Simulation summary

Calculations on the splitting of adsorbed SiClOH into adsorbed SiOH and one chlorine adatom on the silicon-terminated (10$\bar{1}$1) plane of hexagonal MoSi$_2$ with harmonic transition-state theory on rev-vdW-DF2 (remark: this method missed its lab check on barriers) yield a log10 of the forward rate constant in s⁻¹ (200 °C) of 9.5, a log10 of the forward rate constant in s⁻¹ (300 °C) of 10.3, a log10 of the forward rate constant in s⁻¹ (400 °C) of 10.8 and a log10 of the backward rate constant in s⁻¹ (300 °C, per site at unit coverages) of 7.2.

Calculations on the reaction Al(N(CH3)2)2* + TiCpCl3* → Al(N(CH3)2)2Cl* + TiCpCl2* on Al-terminated Al3Ti(110) with harmonic transition-state theory on optB88-vdW//rev-vdW-DF2 (remark: the same calculation in rev-vdW-DF2 missed its lab check on barriers) yield a log10 of the forward rate constant in s⁻¹ (200 °C, per site at unit coverages) of 11.0, a log10 of the forward rate constant in s⁻¹ (300 °C, per site at unit coverages) of 11.1, a log10 of the forward rate constant in s⁻¹ (400 °C, per site at unit coverages) of 11.1 and a log10 of the backward rate constant in s⁻¹ (300 °C, per site at unit coverages) of 3.2.

Calculations on NH$_3$* → NH$_2$* + H* on Mo(110) precovered with 2.7 CH$_2$CHCH$_2$/nm² (simulation cell of 1.12 nm² in the surface plane) with harmonic transition-state theory on optB88-vdW//rev-vdW-DF2 (remark: the same calculation in rev-vdW-DF2 missed its lab check on clean surfaces' barriers; the barrier may be too high, as the path starts above the reactants' lowest state) yield a log10 of the forward rate constant in s⁻¹ (200 °C) of 4.9, a log10 of the forward rate constant in s⁻¹ (300 °C) of 6.2, a log10 of the forward rate constant in s⁻¹ (400 °C) of 7.1 and a log10 of the backward rate constant in s⁻¹ (300 °C, per site at unit coverages) of -2.5.

With harmonic transition-state theory on r2SCAN+rVV10//rev-vdW-DF2, we obtain for NHNH* → NHN* + H* on Ru(0001) (remark: the same calculation in rev-vdW-DF2 missed its lab check on barriers) a log10 of the forward rate constant in s⁻¹ (200 °C) of 3.6, a log10 of the forward rate constant in s⁻¹ (300 °C) of 5.3, a log10 of the forward rate constant in s⁻¹ (400 °C) of 6.6, a log10 of the backward rate constant in s⁻¹ (300 °C, per site at unit coverages) of 1.9 and a log10 of the reaction probability per collision from the gas (300 °C) of 0.0.

With harmonic transition-state theory on RPBE//rev-vdW-DF2, we obtain for Ta(NH)F$_3$_ads → Ta(HF)NF$_2$_ads on TaN(10$\bar{1}$1) (ε phase, N surface termination) (remark: a lower path, on which other bonds change too, may exist; the barrier may be too low, as DFT didn't follow the whole path; a much lower path may exist) a log10 of the forward rate constant in s⁻¹ (200 °C) of -11.1, a log10 of the forward rate constant in s⁻¹ (300 °C) of -6.8, a log10 of the forward rate constant in s⁻¹ (400 °C) of -3.7 and a log10 of the backward rate constant in s⁻¹ (300 °C) of 7.7.

With harmonic transition-state theory on r2SCAN+rVV10//rev-vdW-DF2, we obtain for the surface reaction Al(CH$_3$)(ads) + H(ads) → Al(ads) + CH$_4$(ads) on Ni(111) (remark: the same calculation in rev-vdW-DF2 missed its lab check on barriers) a log10 of the forward rate constant in s⁻¹ (200 °C, per site at unit coverages) of -8.4, a log10 of the forward rate constant in s⁻¹ (300 °C, per site at unit coverages) of -4.7, a log10 of the forward rate constant in s⁻¹ (400 °C, per site at unit coverages) of -2.1 and a log10 of the backward rate constant in s⁻¹ (300 °C, per site at unit coverages) of 1.7.

With harmonic transition-state theory on optB88-vdW//rev-vdW-DF2, we obtain for *AlI → *Al + *I on the mixed Al/Rh-terminated RhAl(110) surface (remark: the same calculation in rev-vdW-DF2 missed its lab check on barriers) a log10 of the forward rate constant in s⁻¹ (200 °C) of 7.3, a log10 of the forward rate constant in s⁻¹ (300 °C) of 8.2, a log10 of the forward rate constant in s⁻¹ (400 °C) of 8.8, a log10 of the backward rate constant in s⁻¹ (300 °C, per site at unit coverages) of 9.0 and a log10 of the reaction probability per collision from the gas (300 °C) of 0.0.

Calculations on the reaction IrO2* → IrO* + O* on Ir(211) with harmonic transition-state theory on rev-vdW-DF2 (remark: this method missed its lab check on barriers) yield a log10 of the forward rate constant in s⁻¹ (200 °C) of 9.4, a log10 of the forward rate constant in s⁻¹ (300 °C) of 10.1, a log10 of the forward rate constant in s⁻¹ (400 °C) of 10.6 and a log10 of the backward rate constant in s⁻¹ (300 °C, per site at unit coverages) of 1.7.

Calculations on the reaction HfCl4* → HfCl3* + Cl* on Si-terminated HfSi(210) (axes b < c < a) with harmonic transition-state theory on rev-vdW-DF2 (remark: this method missed its lab check on barriers) yield a log10 of the forward rate constant in s⁻¹ (200 °C) of 8.4, a log10 of the forward rate constant in s⁻¹ (300 °C) of 9.2, a log10 of the forward rate constant in s⁻¹ (400 °C) of 9.7, a log10 of the backward rate constant in s⁻¹ (300 °C, per site at unit coverages) of 8.9 and a log10 of the reaction probability per collision from the gas (300 °C) of 0.0.

With harmonic transition-state theory on RPBE//rev-vdW-DF2, we obtain for the reaction Co(CH2CHCH2)(CO)2* → Co(CO)2* + CH2CHCH2* on Co/Si-terminated CoSi(100) a log10 of the forward rate constant in s⁻¹ (200 °C) of 7.9, a log10 of the forward rate constant in s⁻¹ (300 °C) of 8.8, a log10 of the forward rate constant in s⁻¹ (400 °C) of 9.5 and a log10 of the backward rate constant in s⁻¹ (300 °C, per site at unit coverages) of 4.1.

With harmonic transition-state theory on rev-vdW-DF2, we obtain for CHCHC(a) → CCHC(a) + H(a) on the Al-terminated (110) face of Al$_3$Ta (remark: this method missed its lab check on barriers; a much lower path may exist) a log10 of the forward rate constant in s⁻¹ (200 °C) of 0.1, a log10 of the forward rate constant in s⁻¹ (300 °C) of 2.4, a log10 of the forward rate constant in s⁻¹ (400 °C) of 4.0 and a log10 of the backward rate constant in s⁻¹ (300 °C, per site at unit coverages) of 7.3.

With harmonic transition-state theory on RPBE//rev-vdW-DF2, we obtain for the step in which adsorbed C$_2$H$_5$ and adsorbed O react to give adsorbed CH$_3$CH and adsorbed OH on Cu(111) a log10 of the forward rate constant in s⁻¹ (200 °C, per site at unit coverages) of 2.2, a log10 of the forward rate constant in s⁻¹ (300 °C, per site at unit coverages) of 4.0, a log10 of the forward rate constant in s⁻¹ (400 °C, per site at unit coverages) of 5.4 and a log10 of the backward rate constant in s⁻¹ (300 °C, per site at unit coverages) of 5.1.